We ran r²SCAN molecular dynamics on one impact of a neutral 25 eV Cl atom on Br-terminated Si(100)-(2×1) (one Br per dimer atom) (normal incidence, impact parameter 0.93 Å to Br (2.1 Å above the top) and 0.70 Å to Si (at the top), slab at 0 K) (remark: not checked against measurements; one trajectory, not a mean) and found that its kinetic energy of the Br ejected from the front is 6.17 eV and its exit angle of the Br ejected from the front (from the normal) is 43 degrees.